First-principles data

compound	symmetry	case	functional	remark	result
LiCu2VSe2S2	P2	-	GGA-PBEsol	-	polycrystalline shear wave velocity 1.801 km s⁻¹; Θ_D (elastic) 214.4 K
AgAlSiSe4	I-4	+1% uniaxial strain along [001]	HISS	-	calculated bandgap 3.37 eV
Ti6In2O	Fm-3m	-	DFT-LDA	-	B_0 150 GPa
CsNaMg2Sb2	P4mm	-	GGA-PBEsol	doubtful	mean high-frequency relative permittivity 8.533; κ_l,avg (300 K) 1.353 W m⁻¹ K⁻¹; 300 K lattice thermal conductivity (LTC) transverse to the c axis 1.825 W m⁻¹ K⁻¹; c-axis lattice thermal conductivity at room temperature 0.409 W m⁻¹ K⁻¹; average lattice thermal conductivity of the isotopically pure crystal at room temperature 1.369 W m⁻¹ K⁻¹; n_∞ (orientational average) 2.921
PdNi3Si2	P4mm	-	HSE	-	calculated bandgap 0.00 eV
Fe2AlGaGe2	P4mm	-	SevenNet-l3i5 (machine-learned potential)	-	maximum zone-centre phonon frequency ω_max of the modelled cell 284.1 cm⁻¹; enthalpy of mixing ΔH_mix from the P4/nmm end members FeAlGe and FeGaGe -2.281 meV atom⁻¹
Ca3Zn5O8	P3m1	-	DFT-LDA	-	m_h* (harmonic average over directions) 1.174 m₀
Sc4IrAu	P4/mmm	-	GGA-PBEsol	-	volume per atom 20.0 Å^3/atom
GeSbSe3	R3m	-	r2SCAN+rVV10	-	ΔE_f -0.20 eV atom⁻¹
MoW3O12	Pm	+1.6% biaxial strain in the (001) plane, other dimensions held	HSE	doubtful: two programs disagree under PBEsol	calculated bandgap 2.41 eV
Al5PAs3Sb	R3m	-	GGA-PBEsol	-	calculated minimum vertical band gap 0.742 eV
PbGeSi3	R3m	-	r²SCAN	-	ΔE_f 0.24 eV atom⁻¹